{"compound": "monoclinic C₁₀H₂Cl₂O₂S₂", "space_group": "P2₁/c, monoclinic", "system": "at 4 GPa", "method": "N12-SX", "calculated band gap [eV]": 1.07}